DFT results

HSE06 hybrid DFT gives Ba5Ru2O9Br2 (space group P63/mmc, No. 194) a computed band gap of 2.83 eV. r2SCAN meta-GGA gives YScNi2Zn (space group Imm2, No. 44) a plasma frequency of 3.94 eV, a rms Fermi velocity of 4.26 ×10⁵ m/s, a resistivity times mean free path of 14.2 ×10⁻¹⁶ Ω m², a lowest plasma frequency of 2.69 eV, a highest plasma frequency of 5.48 eV and a resistivity times mean free path along best axis of 8.26 ×10⁻¹⁶ Ω m². r2SCAN meta-GGA predicts that CaLa2RuO6 (space group P21/c) has a mean Bader basin volume (Ca) of 10.7 Å³, a mean Bader basin volume (La) of 18.3 Å³, a mean Bader basin volume (Ru) of 10.6 Å³ and a mean Bader basin volume (O) of 13.2 Å³. r2SCAN+U predicts that NiTi2O5 (space group Cmcm, No. 63) has a field gradient Vzz (Ni) of 3.13 ×10²¹ V/m², a field gradient's asymmetry (Ni) of 0.87, a quadrupole coupling size (Ni) of 12.3 MHz, a highest NQR line (Ni) of 6.87 MHz, a field gradient Vzz (Ti) of 1.61 ×10²¹ V/m² and a field gradient's asymmetry (Ti) of 0.36. r2SCAN meta-GGA gives RbTc2F11 (space group Ibam, No. 72) a mean Bader basin volume (Rb) of 27.3 Å³, a mean Bader basin volume (Tc) of 9.3 Å³ and a mean Bader basin volume (F) of 15.7 Å³. HSE06 hybrid DFT gives NaAcPo2 (space group R-3m, No. 166) a computed band gap of 1.93 eV. r2SCAN meta-GGA predicts that Mg4CuGa5 (space group I4, No. 79) has a mean Bader charge (Mg) of 1.52 e, a mean Bader charge (Cu) of -1.00 e and a mean Bader charge (Ga) of -1.01 e. r2SCAN meta-GGA predicts that Ti12Sn3Bi (space group Pmmm, No. 47) has a site moments (Bi) of -0.04 μB. r2SCAN meta-GGA gives CoGe13Si17P (space group Pm) a mean Bader charge (Co) of -0.31 e, a mean Bader charge (Ge) of -0.19 e, a mean Bader charge (Si) of 0.21 e and a mean Bader charge (P) of -0.82 e. r2SCAN meta-GGA predicts that YAgZnF6 (space group P-31c) has a bulk over shear modulus of 3.64, a longitudinal sound speed of 3.78 km/s, a transverse sound speed of 1.70 km/s, a mean sound speed of 1.91 km/s, a Debye temperature of 231 K and a minimum lattice thermal conductivity of 0.66 W/(m K). r2SCAN+U+rVV10 gives CsTl2MnI8 (space group P2/m, No. 10) a sizes of spin moments (with spin-orbit coupling, Mn) of 4.53 μB and a net spin moment (with spin-orbit coupling) of 4.94 μB per formula unit. r2SCAN meta-GGA predicts that Sc6FeBi2 (space group P-62m, No. 189) has a mean Bader charge (Sc) of 1.26 e, a mean Bader charge (Fe) of -3.45 e and a mean Bader charge (Bi) of -2.06 e.